Computed values

DD-PBE0 on HSE06 geometries predicts that Ti on In's site next to interstitial O in bixbyite In2O3 in Ia-3 (charge +2, spin 1/2, on the In site with 6 O at a mean 2.19 Å, about C1 symmetry, nucleus: O with 1 Ti at 1.92 Å and 3 In at 2.23 to 2.36 Å, 2.46 Å from the atom with the most spin) has a ¹⁷O A_iso of 0.07 MHz, an electron–nuclear dipolar coupling constant T for ¹⁷O (A∥ = A_iso + 2T) of -5.55 MHz, an oxygen-17 quadrupole coupling constant (QCC) of 1.98 MHz and a site spin magnetisation (Voronoi-cell integration) of 0.031 electrons.
optB86b-vdW on r2SCAN geometries gives vacancy-mediated migration of Li in osmium (Os) in #194 (on the Os sublattice, in a pair with one Os vacancy) (remark: not checked against measurements) a 3D migration barrier of 2.65 eV, a maximum saddle-point energy of the dopant-moving jumps, with the lowest dopant–vacancy pair as zero of 0.75 eV and a solute–vacancy binding enthalpy at 0 K (positive when the pair is bound) of 0.20 eV.
HSE06 on r2SCAN geometries gives Cl-doped wurtzite CdSe (P6₃mc) with Cl on 2.78% of the Se sites (4.9×10²⁰ cm⁻³) (periodic doping, neutral charge state, lattice vectors held at pristine r2SCAN+rVV10 values, SOC off) (remark: this method missed its lab check) an optical effective mass for E ∥ c (pure host, rigid bands, equal electron count) of 0.294 m0 and a rigid-band optical mass m*_opt perpendicular to c of the undoped crystal at matched electron density of 0.326 m0.
DD-PBE0 on HSE06 geometries gives a complex of a substitutional Mn impurity at the Ga site and a vacant Ga site in wurtzite gallium nitride in #186 (charge +2, spin 5/2, about Cs symmetry, nucleus: Ga with 4 N at 1.93 to 1.94 Å, 5.57 Å from the atom with the most spin, mean of 2 alike) (remark: a state with opposed spins is lower; the ground state is unsure; the isotropic part lacks core polarization) an isotropic hyperfine parameter a(⁶⁹Ga) of -20.5 MHz and an axial hyperfine coupling constant b of ⁶⁹Ga (with A∥ = a + 2b) of -0.28 MHz.
LDA gives a parallel bilayer of WSi2N4 in AbBcBbA AbBcBbA stacking (under -4% biaxial strain, stacking listed bottom to top, anions in uppercase) (remark: not checked against measurements) an E − E(AbBcBbA BcCaCcB) of 30.50 meV per unit cell and an interlayer spacing d (between the facing atomic planes) of 3.522 Å.
transition-state theory on PBEsol gives a single Nb adatom at a close-packed step of Rh(100) (remark: the same calculation in r2SCAN+rVV10 missed its lab check on barriers) a k_edge per path for hopping along the step foot (T = 25 °C) of 0.032 s⁻¹, a k_edge per path for hopping along the step foot (T = 100 °C) of 23 s⁻¹, a k_edge per path for hopping along the step foot (T = 250 °C) of 41000 s⁻¹ and a k_edge per path for hopping along the step foot (T = 400 °C) of 2.6e+06 s⁻¹.
rev-vdW-DF2 gives atomic N on the Al/Ru-terminated RuAl(110) surface (1.3 N atoms/nm², most stable site) a max. host atom displacement of 0.17 Å and a host-lattice distortion energy E_dist of 0.19 eV.
r2SCAN+rVV10 gives a substitutional Au impurity at the Mo site in 2H-molybdenum diselenide (remark: this charge state isn't settled) a Bader charge on Au for defect charge state q = -2 of 0.05 e.
rev-vdW-DF2 gives the band of the N-H stretch of weakly hydrogen-bonded NH2 bonded to Hf and Si (the lower in wavenumber of 2 such; one mode per cell) at the reacting site after the step N-H* + Hf(NEtMe)4 → N-Hf(NEtMe)3* + HNEtMe on (101)-oriented alpha-cristobalite SiO2 with 4.9 surface NH2 sites per nm² (simulation cell of 1.6 nm²) (remark: such values missed their lab check in r2SCAN+rVV10; one of several forms of this termination; the product may have lower forms) a harmonic vibrational frequency of 3160 cm^-1.
HSE06 on r2SCAN geometries gives a-C:H (36% H) containing one added Rh atom (net charge 0, mean of the cells) (remark: not checked against measurements; the glass is a bond-switching model) an energy barrier to migrate 10 Å from the most stable site of 2.56 eV.
r²SCAN gives an In atom (bonded to 6 O; 2.62 Å from the defect) at interstitial H (charge -1; as H on metal; nearest metals In at 1.8 Å, Ga at 1.9 Å, Ga at 2.3 Å, In at 2.6 Å and Ga at 3.7 Å) in amorphous In-Ga-Zn-O (In:Ga:Zn = 3:2:1) (remark: not checked against measurements; a learned potential made the glass; usually not the lowest form at this charge; includes a lasting rearrangement of the glass; without the cell's charged background, about 0.2 eV higher per unit of positive charge; with the core hole its sign may differ) an initial-state contribution to the In 1s binding energy shift from the average over In atoms in the defect-free film of 0.14 eV and an initial-state contribution to the In 1s binding energy shift, referenced to the same atom with no defect present of 0.06 eV.
TASK on r2SCAN+rVV10 geometries gives a shorted Pt(111)/w-Al0.67Sc0.33N(0001)/W(110) stack, listed bottom/film/top (8 cation planes thick, ordered alloy with zigzag chains of the rarer cation, fcc Pt and bcc W strained to fit the film, abrupt single-domain model, polarized away from the top interface) (remark: not checked against measurements; an electrode reconstructed) an E_z in the film (+z along the out-of-plane polarization) of 7.7 MV/cm.
HSE06 predicts that a substitutional La impurity at the Al site in InAl3P4 in #215 (atomically ordered alloy) (remark: less sure for a partly filled d or f shell; a charge may not be stable; the host's gap may be too narrow) has an ε(+1/0) − E_v of 0.04 eV and an E_c − ε(+1/0) of 2.36 eV.
r²SCAN predicts that O-site F in amorphous Ga-Zn mixed oxide ([Ga]:[Zn] = 1:5) (site: O, original bonds: O–Ga 1.80 Å, O–Ga 1.82 Å, O–Zn 1.96 Å) (remark: a learned potential made the glass; not checked against measurements; one site in one model; includes a lasting rearrangement of the glass) has a ΔE_rxn of O vacancy filling (½F2 reference, charge 0 → +1, E_F = E_C, negative when favored) of -4.87 eV and a ΔE_rxn of O vacancy filling (½F2 reference, charge +2 → +1, E_F = E_C, negative when favored) of -5.86 eV.
rev-vdW-DF2 gives the band of the N-H stretch of NH bonded to two Mo and N (one mode per cell) at the reacting site after the step N2H4 → NHNH2* + H* (N2H4 dissociates at a bond to H) on bare Mo(110) (1.1 nm² cell) (remark: such values missed their lab check in r2SCAN+rVV10; the product may have lower forms) a harmonic vibrational frequency of 3293 cm^-1.
r²SCAN gives a Mg interstitial defect in molybdenum monocarbide (MoC) in #187 (remark: not checked against measurements) a solution energy of Mg relative to bulk Mg of 7.93 eV.
r²SCAN gives silicon in place of an tantalum atom in amorphous Ni50Ta50 (mean value over the sites sampled) (remark: a learned potential made the glass) an atoms-in-molecules (AIM) charge on Si of -0.51 e, a volume of the Bader basin of Si of 15.4 Å^3, a magnetic moment of Si of 0 Bohr magnetons and a distance between Si and the closest atom of 2.29 Å.
DD-r2SCAN + one-dimensional multiphonon theory with HSE06 coupling gives interstitial H in zinc-blende ZnS in F-43m (net spin 0 μB at charge +1 and 1 μB at charge 0) (remark: a lower electronic state was found; one charge is never the lowest (negative U); one vibration describes it poorly; from an extrapolated curve; other routes probably dominate; such values missed their lab check badly, and real capture can be far faster) a direct multiphonon-emission cross section for conduction-band electron capture at 300 K, q = +1 of 6e-16 cm².
r2SCAN+rVV10 predicts that wurtzite AlN with Mg on 12.5% of the cation sites and Zr on 12.5% of the cation sites, with the dopants confined to every second basal plane (stress-free, Al36Mg6Zr6N48 cell, uniform polarization reversal through the layered hexagonal structure) has a mean anion shift relative to the cation sublattice of 1.166 Å and an effective charge of an anion over its travel of -2.95 e.
optB88-vdW//rev-vdW-DF2 gives the elementary step AlH(acac)(ads) → AlH(ads) + acac(ads) on Ni2Al3(10-11) with Al termination (acac: acetylacetonate) (remark: the same calculation in rev-vdW-DF2 missed its lab check) an E_TS − E_IS, with the adsorbed reactant as initial state of 1.05 eV.
transition-state theory on HSE06-D3(BJ)//r2SCAN+rVV10 gives the reaction Ge-H* + AlCl3 → Ge-AlCl2* + HCl (ligand exchange on a hydrogen-ended surface) on H-passivated Ge(100)-(2×1), each dimer atom bonded to one H (surface supercell of 1.28 nm²) (remark: not checked against measurements; a higher saddle may lie on the way; other bonds change too; the products lie above the transition state) a log₁₀ of the first-order rate constant for reaction from the adsorbed state, in s⁻¹, at 400 °C of 3.5.
r²SCAN predicts that Ba on Ga's site in Ga3AlP4 in P-43m (an ordered alloy) has a number of unpaired spins in charge state +1 of 0.0, a number of unpaired spins in charge state 0 of 1, a number of unpaired spins in charge state -1 of 0.0 and an on-site magnetic moment of Ba in the 0 charge state, integrated over the PAW sphere of 0.04 Bohr magnetons.
r2SCAN ΔSCF on r2SCAN+rVV10 geometries gives an N atom (bonded to 2 C and W, and to Mg of the surface; one of 2 alike) of intact adsorbed W(NtBu)2(NMe2)2 on bare MgO(100) surface (areal coverage of 0.57 per square nanometer) (remark: its lab check passed, but had no case like this) a N 1s core ionization energy (relative to the vacuum level of the surface with no adsorbate, calibrated using one experimental peak) of 402.40 eV.
r2SCAN+rVV10 on rev-vdW-DF2 geometries predicts that an ordered monolayer of the phosphonic acid C7H9O3P (R-PO(OH)2 → RPO3H* + ½ H2, R = benzyl) on adsorbate-free Ta(110) surface (4.35 × 10¹⁴ molecules/cm², 2 per cell) (remark: not checked against measurements) has an average reaction energy per adsorbate (uncoated surface and gas as reference, negative = favourable) of -3.69 eV and a bare-surface work function Φ_0 of 5.00 eV.
HISS predicts that interstitial H in amorphous In-Sn-Zn oxide (In:Sn:Zn = 4:1:1) (150-atom sample no. 1, Fermi level at the conduction band minimum, against ½H2) (remark: a learned potential made the glass; the activation energy is too high, to judge by measurements on In-Ga-Zn oxides) has a ΔE_f(min) + ΔE_m(long-range) for charge state +1 of 0.31 eV.
r²SCAN predicts that a complex of a substitutional Mg impurity at the Sc site and a vacant O site in C-type scandium oxide (most stable geometry for each charge state) (remark: not checked against measurements) has a relaxation volume in charge state +1 with the Fermi level at the valence band maximum of -0.2 Å^3, a charge-state +1 relaxation volume, Fermi level pinned to the conduction band edge of 1.1 Å^3, a minimum dE_f/dε over defect orientations for biaxial tensile strain in the (001) plane, q = +1, E_F at the VBM of -5 meV/%, a largest (most positive) strain derivative of the formation energy among defect orientations, (001) biaxial tension, charge state +1, Fermi level at the valence band maximum of 9 meV/%, a minimum ∂E_form/∂ε over orientations, uniaxial tension along [110] with lateral relaxation, charge state +1, Fermi level at E_v of -27 meV/% and a max. dE_f/dε over orientations (uniaxial stress ∥ [110], tensile ε > 0, q = +1, E_F = E_VBM) of 32 meV/%.
HISS predicts that a complex of a substitutional As impurity at the Si site and a substitutional Cl impurity at the C site in 4H-silicon carbide (on the C h site and the Si h site, net spin polarization 1 μB in the +1 charge state and 0 μB in the 0 charge state) (remark: depends on the cell's size; such values missed their lab check) has a Franck–Condon energy E_FC in final charge state +1, from the ground-state geometry of initial charge state 0 of 0.59 eV, a Huang-Rhys parameter for charge state +1, from the relaxed geometry of charge state 0 of 9.2, an effective vibrational energy ħΩ of the charge +1 state along the +1/0 configuration coordinate of 60 meV, a Franck–Condon energy E_FC in final charge state 0, from the ground-state geometry of initial charge state +1 of 0.42 eV, a Huang-Rhys parameter for charge state 0, from the relaxed geometry of charge state +1 of 6.2 and an effective vibrational energy ħΩ of the charge 0 state along the +1/0 configuration coordinate of 61 meV.
HSE06 on r2SCAN geometries gives an O atom (bonded to 4 In; 3.60 Å from the defect) at interstitial H (charge +1; as a hydroxyl; nearest metals Zn at 2.4 Å, In at 2.6 Å, In at 2.7 Å, In at 3.0 Å and In at 3.1 Å) in amorphous In-Zn oxide (In:Zn = 5:1) (remark: such values missed their lab check; a learned potential made the glass) a ¹⁷O QCC (C_Q) of 1.97 MHz.
r²SCAN predicts that an SnS-type monolayer of SnGeSeTe (Ge and Se above, Sn and Te below) (relaxed from a polar start) (remark: not checked against measurements; another form is lower than the polar one) has a metal-ion effective charge averaged over its polar off-centering of 4.5 e.
rev-vdW-DF2 gives the reaction Ti(N(CH3)2)3(Cp)* → Ti(N(CH3)2)2(Cp)* + N(CH3)2* on Si-terminated C54-TiSi2(111) precovered with 13.2 H per nm² (A = 1.82 nm²) (remark: this method missed its lab check on clean surfaces' barriers; the surface itself rearranges; the layer rearranges into a lower form than its reference; counts from the reactant's rearranged layer; the top may be too high, as its layer is in a higher form than the reactant's; the search may have missed a lower arrangement of the layer; may include a further rebuilding of the surface) an E_TS − E_IS, with the adsorbed reactant as initial state of 1.06 eV.
rev-vdW-DF2//r2SCAN+rVV10 gives the etch reaction NiF2(s) + 2 NH3(g) → NiF2(NH3)2(g) of periodic bulk crystal of NiF2 in P42/mnm (remark: only r2SCAN+rVV10 has a lab check's verdict; a structure isn't fully relaxed; another spin state is close in energy) a net reaction energy per atom removed of -0.12 eV.
PBEsol on r2SCAN geometries gives interstitial Si in amorphous Ni50Zr50 (inserted into the largest voids, then relaxed, average over sites) (remark: not checked against measurements; a learned potential made the glass) a solution energy relative to bulk Si of -1.33 eV and a dissolution energy at the saddle point of the lowest-barrier hop, relative to bulk Si of -0.57 eV.